DFT results

## Co_i in amorphous Sc2O3, q = +3, midgap Fermi level, mean over the most stable site in each supercell
r2SCAN meta-GGA results
remark: not checked against measurements; a learned potential made the glass
solution energy (against bulk Co): 1.65 eV
solution energy (against a free Co atom): -2.98 eV

## interstitial metal atom, Ag, in a-SiN:H with hydrogen concentration of 20 at.%, q = +2, midgap Fermi level, mean over the most stable site in each supercell
HSE06 on r²SCAN geometries results
remark: not checked against measurements; the glass is a bond-switching model; charge or spin leaves the guest in some cells; the glass settled further in some cells; the guest binds to a flaw of the glass in some cells
solution energy (against a free Ag atom): 1.64 eV

## an extra Ta atom in organosilicate glass (SiCOH) with CH2 as a quarter of its bridges, charge +1, Fermi level at mid-gap, mean over cells' lowest sites
PBEsol on r²SCAN geometries results
remark: not checked against measurements; the glass is a bond-switching model
solution energy (against bulk Ta): 3.98 eV
solution energy (against a free Ta atom): -4.95 eV

## Cu in Fm-3m, cubic, point defect K_Cu
r2SCAN meta-GGA results
remark: not checked against measurements
solution energy (against bulk K): 4.21 eV